## gallium(III) nitride, Fe substituting for Ga next to Li substituting for Ga, charge +1, spin 3, about Cs symmetry, nucleus: Ga with 4 N at 1.93 to 1.95 Å, 5.57 Å from the atom with the most spin, mean of 2 alike
HSE06 hybrid DFT results
remark: may be spin-contaminated; the isotropic part lacks core polarization
principal value of A(⁶⁹Ga) closest to zero: -17.0 MHz
middle principal value of A(⁶⁹Ga) by magnitude: -17.9 MHz
⁶⁹Ga A-tensor eigenvalue of largest magnitude: -18.0 MHz